{"formula": "tetragonal K2HgSiSe4", "sg": "I-42m, #121", "case": "at the lattice parameters of K2HgGeSe4", "xc": "PBEsol", "calculated minimum direct band gap [eV]": 1.919}
{"formula": "rhombohedral NaLiGeTeO6", "sg": "R3, #146", "case": "(0001) in-plane biaxial strain of -2%", "xc": "HSE06", "calculated minimum direct band gap [eV]": 5.706, "E(ε) − E(0) [meV atom⁻¹]": 11.21, "average in-plane normal stress (+ tensile, − compressive) [GPa]": -7.463}